Simulation summary

compound & symmetry & case & theory & remark & result \\
\hline
monoclinic HfO2 & P21/c & Ba on Hf's site next to interstitial H, net spin 1 μB at charge -2 and 0 μB at charge -3 & HSE06 & one charge is never the lowest (negative U); such barriers missed their lab check, and real ones can be far lower & ΔE$_b$ for electron capture, q = -2 (classical, from potential energy curves along the configuration coordinate) 0.16 eV; Marcus-theory energy barrier to electron capture, initial charge -2 0.34 eV \\
substitutionally Nb-doped MgZnO$_2$ (Pmc21, 12.5% of Mg sites, 2.6×10²¹ cm⁻³) & - & chemically ordered alloy, periodic neutral impurities, r2SCAN lattice of the undoped host, spin-orbit coupling neglected & LAK on r²SCAN geometries & not checked against measurements & ε$_F$ − ε$_c$ for the undoped host with a jellium background at matched electron concentration 1.561 eV \\
amorphous In-Ga-Zn oxide (In:Ga:Zn = 1:2:1) & - & O atom (neighbours Ga at 1.81 Å (which has 4 O), Ga at 1.85 Å (4 O), Zn at 1.98 Å (4 O)), defect-free, quenched sample 5, rearranged to a lower form, 1 eV broadening, energy scale calibrated to ZnO's measured peak & r²SCAN with a full core hole & not checked against measurements; a learned potential made the glass & σ$_{peak}$ (O K-edge absorption, 1st of 3 peaks) 1.19 Mb; oxygen K-edge photoabsorption cross section at peak 2 of 3 0.92 Mb; O K-edge XANES peak cross-section (peak 3 of 3) 0.45 Mb \\
Ge-doped SrHfO$_3$ perovskite (1 Ge replacing Hf per 8 f.u.) & - & fully optimized at 0 GPa, space group P$\bar{1}$, pseudocubic axes chosen so that a ≤ b ≤ c & LDA & not checked against measurements; functionals give different space groups & lattice parameter a 4.002 Å; b-axis lattice constant 4.005 Å; cell length c 4.009 Å; V$_f$.u. 64.25 Å3; mean interoctahedral B–X–B bond angle 158.3 °; greatest deviation of any interaxial angle from 90° 0.1 ° \\
bare ZnO(10$\bar{1}$0) in the wurtzite structure & - & band of the Zn-O stretch of O bonded to Hf and three Zn (mixed with the motion of the slab's own bonds; one mode per cell) at the reacting site after the step HfCl4 → HfCl3* + Cl*, slab model with a cell area of 1.3 nm² & PBEsol & such values missed their lab check in r2SCAN+rVV10; the product may have lower forms; less sure, as it couples to atoms that were held & harmonic normal-mode frequency 438 cm⁻¹ \\
gas-phase dissociative electron attachment e⁻ + ScCp2Br → ScCpBr + Cp⁻ & - & - & B2GP-PLYP-D3(BJ)//ωB97X-D3(BJ) & not checked against measurements & E$_{th}$ (thermochemical, 0 K) 2.60 eV \\
Al(CH3)2Cp adsorbed on Al-terminated D023-ZrAl3(110) & - & - & detailed balance with unit sticking on rev-vdW-DF2 & this method missed its lab check on binding energies; some starts fell apart, so it may be short-lived & log10 of the thermal desorption rate constant k$_{des}$ in s⁻¹ at 200 °C 4.2; log10 of the thermal desorption rate constant k$_{des}$ in s⁻¹ at 300 °C 6.7; log10 of the thermal desorption rate constant k$_{des}$ in s⁻¹ at 400 °C 8.5 \\
4H-CSi & - & antisite silicon on the carbon sublattice adjacent to a substitutional fluorine impurity at the carbon site (Si$_{\mathrm{C}}$–F$_{\mathrm{C}}$), 4H polytype, charge 0, spin 1/2, on the quasi-cubic site of C and the quasi-cubic site of C, about C1 symmetry, nucleus: C with 4 Si at 1.86 to 1.89 Å, 4.98 Å from the atom with the most spin & r²SCAN on HSE06 geometries & - & integrated spin magnetization in the atom's Voronoi volume 0.023 electrons \\
short-circuited Pt/o-Hf$_{0.5}$Zr$_{0.5}$O$_2$/Pt heterostructure (polar Pca2_1 phase, all layers (111)-oriented) & - & 6 cation planes thick, ordered alloy, fcc Pt strained to fit the film, abrupt single-domain model, polarization counted from cubic fluorite, with W in place of all the outermost cations and 1 O added for each outermost cation at its top interface, polarized toward the top interface & RPBE on r²SCAN+rVV10 geometries & not checked against measurements; an electrode reconstructed; the film became distorted at an interface; an electrode reconstructed in the reference capacitor & n-type Schottky barrier shift at the top interface with respect to the stoichiometric case -0.49 eV \\
hexagonal La$_2$O$_3$ & P$\bar{3}$m1 & hydrogen at an interstitial site adjacent to a substitutional nitrogen impurity at the oxygen site (H$_{\mathrm{i}}$–N$_{\mathrm{O}}$), charge -1, spin 1/2, on the O site with 6 La at a mean 2.73 Å, about C3v symmetry, nucleus: La with 7 O at 2.33 to 2.75 Å, 5.87 Å from the atom with the most spin, mean of 3 alike & HSE06 & hardly checked against measurements for such a metal; this charge is never the stable one; the orbital term is left out, and may be large; the isotropic part lacks core polarization & eigenvalue of the ¹³⁹La hyperfine interaction tensor with the smallest absolute value 11.8 MHz; lanthanum-139 principal hyperfine constant A$_2$ (second largest in magnitude) 12.3 MHz; principal ¹³⁹La hyperfine coupling of largest magnitude 12.7 MHz \\
In-Ga-Zn oxide (amorphous, 1:3:6 metal atomic ratio) & - & Ga atom (with a share of the trapped electrons; neighbours O at 1.86, 1.87 and 1.87 Å; nearest metal Zn at 2.61 Å; 1.63 Å from the defect) at an O vacancy (charge 0; the missing O was bonded to 1 Ga and 3 Zn; nearest metals Ga at 1.6 Å, Zn at 1.7 Å, Zn at 1.8 Å, Zn at 2.7 Å and Zn at 3.0 Å) & HSE06 ΔSCF on r²SCAN geometries & not checked against measurements; a learned potential made the glass & core-electron binding energy shift ΔCEBE of Ga 2p from the Ga mean in the defect-free film -0.69 eV \\
In-Ga-Zn oxide (amorphous, 1:4:1 metal atomic ratio) & - & O atom (bonded to 2 In and 1 Ga; to 2 In, 1 Ga and 1 Zn without the defect; 3.99 Å from the defect) at interstitial H (charge -1; as H on metal; nearest metals Ga at 1.7 Å, Zn at 1.8 Å, Ga at 2.8 Å, Ga at 3.0 Å and Ga at 3.1 Å) & HSE06 on r²SCAN geometries & such values missed their lab check; a learned potential made the glass; usually not the lowest form at this charge & C_Q(¹⁷O) 4.96 MHz \\
amorphous oxide of Ga and Zn in the atomic ratio 2:1 & - & Zn atom (bonded to 4 O at 1.94 to 2.08 Å), no defects, quench #3 & HSE06 on r²SCAN geometries & such values missed their lab check; a learned potential made the glass & ⁶⁷Zn C_Q 13.0 MHz \\
In-Ga-Zn oxide (amorphous, 1:1:2 metal atomic ratio) & - & Ga atom (with a share of the trapped electrons; neighbours O at 1.82, 1.87 and 1.91 Å; nearest metal Ga at 2.54 Å; 1.75 Å from the defect) at an O vacancy (charge 0; the missing O was bonded to 2 Ga and 1 Zn; nearest metals Ga at 1.5 Å, Ga at 1.7 Å, Zn at 2.0 Å, Zn at 3.5 Å and Ga at 3.6 Å) & r2SCAN & such values missed their lab check; a learned potential made the glass; the sign means little, as η is near 1 & ⁷¹Ga quadrupolar coupling constant C_Q -9.4 MHz; electric field gradient asymmetry parameter 0.95 \\
As dangling bond backed by one each of As, Ga and In, with a NH$_2$ group added, near the interface of Al$_2$O$_3$ on As-terminated In$_{0.5}$Ga$_{0.5}$As(001) & - & In$_{0.5}$Ga$_{0.5}$As side of interface 2 with Al$_2$O$_3$ (lower In$_{0.5}$Ga$_{0.5}$As(001) face, As-terminated), distance 1.3 Å & HISS & one site in one model; the site was built around H, so may be tight; a lower structure may be missing; the passivant also bonds to other atoms; its depth differs with its charge; not checked against measurements & NH$_2$-radical binding energy (bound if >0), q = 0 before and after binding 2.90 eV; NH$_2$-radical binding energy, positive if bound, Fermi level at the gap center of In$_{0.5}$Ga$_{0.5}$As 2.44 eV; binding energy relative to the gas-phase NH$_2$ radical (positive when bound), Fermi energy at the CBM of In$_{0.5}$Ga$_{0.5}$As 2.02 eV \\
the reaction Al(CH3)3* → Al(CH3)2* + CH3* on Al-terminated Ni2Al3(10-11) & - & - & rev-vdW-DF2 & the saddle has no imaginary mode on a rigid slab & Al-C bond length in the transition state (breaking bond) 2.43 Å; net charge on the adsorbate at the saddle point (Bader partitioning) -0.59 e; zero-point energy correction to the forward activation energy -0.01 eV \\
low quartz (O$_2$Si) & - & silicon monovacancy adjacent to a substitutional arsenic impurity at the silicon site (V$_{\mathrm{Si}}$–As$_{\mathrm{Si}}$), ground-state structure at each charge state q & r2SCAN & the supercell may bias an open shell's anisotropy; depends on the cell's size; not checked against measurements & minimum principal component of the elastic dipole tensor for q = 0 (positive = expansive) -22.5 eV; intermediate eigenvalue of the elastic dipole tensor in charge state 0 (positive for lattice expansion) 4.4 eV; largest principal value of the elastic dipole tensor in charge state 0 (positive for lattice expansion) 13.2 eV \\
amorphous oxide of Ga and Zn in the atomic ratio 5:1 & - & Ga atom (bonded to 4 O; 3.91 Å from the defect) at an O vacancy (charge 0; the missing O was bonded to 3 Ga; nearest metals Ga at 1.6 Å, Ga at 1.7 Å, Ga at 2.1 Å, Zn at 2.8 Å and Ga at 3.0 Å) & HSE06 on r²SCAN geometries & such values missed their lab check; a learned potential made the glass & ⁷¹Ga quadrupolar coupling constant C_Q 15.0 MHz \\
OSG network (SiCOH) of composition Si$_{32}$C$_{16}$O$_{48}$H$_{32}$ whose bridging units are 25% CH$_2$ & - & reaction Si-C + HBr → Si-Br + H-C of one molecule with one Si-C bond, attack on Si bonded to 2 O and 2 C, cleaving one 1.87 Å bond to C that carries 2 H and 2 Si, at 109°, 110° and 111° to that bond, site chosen for low TS energy & rev-vdW-DF2 on r²SCAN+rVV10 geometries & barely checked against measurements; the glass is a bond-switching model; probably about 0.2 eV too low, to judge by coupled cluster on molecules; the highest of 2 saddles & reaction barrier measured from the free molecule and the empty glass 0.90 eV; activation energy E$_a$ from the lowest-energy pre-reaction state at the bond 1.39 eV \\
ZB AsGa & - & arsenic monovacancy adjacent to a substitutional beryllium impurity at the gallium site (V$_{\mathrm{As}}$–Be$_{\mathrm{Ga}}$), spin magnetic moments of 1 and 0 μB in charge states -1 and -2, respectively & r2SCAN & one charge is never the lowest (negative U); the pair isn't bound at some charges; one vibration describes it poorly; such values missed their lab check & dimensionless Huang–Rhys coupling constant S for the defect relaxing in charge state -1 from its charge -2 geometry 41; effective phonon frequency ħΩ for charge state -1 in the -1/-2 configuration coordinate diagram 8 meV; dimensionless Huang–Rhys coupling constant S for the defect relaxing in charge state -2 from its charge -1 geometry 35; effective phonon frequency ħΩ for charge state -2 in the -1/-2 configuration coordinate diagram 13 meV; PL FWHM (0 K, hole capture, initial charge -2) 0.11 eV \\
gaseous Cr(CO)4(N2) & - & name: tetracarbonyl(dinitrogen)chromium & r²SCAN-D4//ωB97X-D3(BJ) & not checked against measurements & VEA 1.93 eV; adiabatic electron affinity E$_{ea}$ 2.28 eV; VDE of the anion 2.39 eV \\
monoclinic ZrO2 & P21/c & Y on Zr's site next to interstitial H, charge -1, spin 1/2, about C1 symmetry, nucleus: Zr with 7 O at 2.08 to 2.26 Å, 3.24 Å from the atom with the most spin & HSE06 & hardly checked against measurements for such a metal; this charge is never the stable one; much of the isotropic part may be the PAW potential's error; the isotropic part is numerically unsure by about 3 MHz; the orbital term is left out, and may be large; the isotropic part lacks core polarization & a$_{iso}$(⁹¹Zr) 30.1 MHz \\
amorphous oxide of In and Ga in the atomic ratio 2:1 & - & O atom (bonded to 2 In and 2 Ga at 1.89 to 2.37 Å), no defects, quench #8 & r2SCAN & such values missed their lab check; a learned potential made the glass; the sign means little, as η is near 1 & C_Q(¹⁷O) -2.58 MHz; electric field gradient asymmetry parameter 0.93 \\
amorphous In-Ga oxide (In:Ga = 1:5) & - & Ga atom (with a share of the trapped electrons; neighbours O at 1.94, 1.99 and 2.13 Å; nearest metal Ga at 2.92 Å; 1.89 Å from the defect) at an O vacancy (charge 0; the missing O was bonded to 3 Ga; nearest metals Ga at 1.9 Å, Ga at 2.2 Å, Ga at 2.4 Å, Ga at 2.6 Å and Ga at 3.9 Å) & r2SCAN & such values missed their lab check; a learned potential made the glass; the sign means little, as η is near 1 & ⁷¹Ga quadrupolar coupling constant C_Q 26.3 MHz; electric field gradient asymmetry parameter 0.99 \\
m-phase HfO$_2$ (P21/c) with a titanium content of 12.5% of all cations & - & 0% biaxial strain relative to the polar phase's (001) plane, lowest-energy orientation for this phase, one Hf$_{28}$Ti$_4$O$_{64}$ SQS cell & LDA & not checked against measurements & film energy relative to the polar orthorhombic phase (Pca2_1) film -52.1 meV per formula unit \\
aqueous [In(C6H18N4)(H2O)2]³⁺ & - & distorted octahedral, singlet, ligand bound by 4 amine N; ligand, in any protonation state: triethylenetetramine & B3LYP-D4/C-PCM with no outer waters & - & maximum harmonic frequency ω$_{max}$ 3803 cm⁻¹ \\
Si(100)-(2×1):F with one F per dimer atom & - & etch step (*Si)2(*SiF)CF + HF(g) → (*Si)2CHF + *SiF2 (HF breaking the C-Si dimer bond; C in place of the reacting Si atom), lateral cell size: 1.18 nm² & RPBE//r²SCAN+rVV10 & not checked against measurements & energy change on adsorption of the intact reactant (negative if bound) 0.01 eV \\
gaseous VO(OH) & - & name: hydroxooxovanadium & binary-encounter-Bethe (BEB) theory on G0W0 levels//ωB97X-D3(BJ) & not checked against measurements & peak total electron-impact ionisation cross-section 8.07 Å²; peak position of the electron-impact ionization cross section 90 eV \\
α-Al$_2$O$_3$ & - & substitutional lanthanum impurity at the aluminum site adjacent to a substitutional calcium impurity at the aluminum site (La$_{\mathrm{Al}}$–Ca$_{\mathrm{Al}}$), spin-1/2 center with charge 0 and roughly C1 symmetry & DD-PBE0 on HSE06 geometries & - & sum of Al atomic spin populations -0.01 electrons; sum of Ca atomic spin populations -0.01 electrons; sum of La atomic spin populations 0.03 electrons; sum of O atomic spin populations 0.99 electrons \\
the reaction Al(CH3)3* → Al(CH3)2* + CH3* on Al-terminated RuAl(100) precovered with 1.2 (EtCp) per nm² & - & 1.61 nm² cell & harmonic transition-state theory on RPBE//rev-vdW-DF2 & the barrier may be too high, as the path starts above the reactants' lowest state; the saddle has no imaginary mode on a rigid slab; the layer rearranges into a higher form than its reference, and a lower one may exist; the search may have missed a lower arrangement of the layer; may be too fast, as any rise to the separated fragments isn't counted & log10 of the forward rate constant in s⁻¹ at 200 °C 5.5; log10 of the forward rate constant in s⁻¹ at 300 °C 6.8; log10 of the forward rate constant in s⁻¹ at 400 °C 7.7; log10 of the reactive sticking coefficient at 300 °C, neglecting site blocking by the layer -11.4 \\
the gas-phase ligand exchange Co(acac)2 + SiH2Cl2 → Co(acac)Cl + SiH2ClOC(CH3)(CHC(CH3)(O)) & - & acac: acetylacetonate & ωB97M-V//ωB97X-D3(BJ) & - & Eckart tunneling correction factor for the highest transition state at 100 °C 1; Eckart tunneling correction factor for the highest transition state at 200 °C 1; Eckart tunneling correction factor for the highest transition state at 300 °C 1; Eckart tunneling correction factor for the highest transition state at 400 °C 1 \\
gas-phase dissociation Zr(SiMe3)(OMe)3 → Zr(SiMe3)(OMe)2 + OCH3 & - & - & ωB97M-V//ωB97X-D3(BJ) & not checked against measurements & D_0 5.16 eV \\